RaAuSF (space group P4/nmm, #129), lattice fixed to that of RaAgSF / HSE06 / calculated lowest direct bandgap 1.209 eV
Hf2Mn3Ir (space group R-3m), -3% biaxial strain in the (11-20) plane / r2SCAN (remark: not the ground state) / lowest ω_opt(Γ) (< 0 if imaginary) 112.9 cm⁻¹
Ca2Sn3O8 (space group C2/m, #12) / r2SCAN+D3(BJ) / ⟨ε∞⟩ 3.442 / long-wavelength index of refraction (isotropic average) 1.855
Ca3MgSe4 (space group Pm-3m) / PET-OMAD-S (machine-learned potential) / formation enthalpy -1.82 eV/atom
LaCoAl (space group C2/m) / r2SCAN / mean atomic volume 20.2 Å³ per atom
HfNb5Pd2 (space group Immm), +1% biaxial strain in the (100) plane / PBEsol (remark: without LO-TO splitting) / highest phonon wavenumber at q = 0 (without LO–TO splitting) 220 cm⁻¹
Co2Fe3 (space group C2/m, #12), +1.2% isotropic strain within the (001) plane / MEAM (force field) / E(ε) − E(0) 3.957 meV per atom / average in-plane stress (tensile positive) 4.453 GPa
CaSeO4 (space group I41/amd, #141) / r2SCAN / lowest ω_opt(Γ) (< 0 if imaginary) 63.49 cm⁻¹ / direction-averaged lattice contribution to the thermal conductivity at 300 K 5.998 W/(m K) / phonon thermal conductivity κph in the plane normal to c at 300 K 5.332 W/(m K) / c-axis lattice thermal conductivity at 300 K 7.331 W/(m K) / directionally averaged lattice thermal conductivity at 300 K without isotope scattering 6.050 W/(m K)